Calculated properties

| compound | case | method | remark | surface density of contacts between the film's O and the electrode's W [per nm²] | minimum distance between O in the film and W in the electrode [Å] | average O(film)–W(electrode) contact distance [Å] | surface density of contacts between the film's Zr and the electrode's W [per nm²] | minimum distance between Zr in the film and W in the electrode [Å] | average Zr(film)–W(electrode) contact distance [Å] |
|---|---|---|---|---|---|---|---|---|---|
| (001)-oriented polar orthorhombic Hf0.5Zr0.5O2 (space group Pca2_1) between short-circuited (110)-oriented tungsten electrodes | 8 cation planes thick, ordered alloy, bcc W strained to fit the film, abrupt single-domain model, polarization counted from cubic fluorite, with 1/6 O added for each outermost cation at its top interface, polarized toward the top interface, at the interface that the polarization points toward | r2SCAN+rVV10 | not checked against measurements | 11.4 | 2.02 | 2.11 | 13.9 | 2.82 | 3.22 |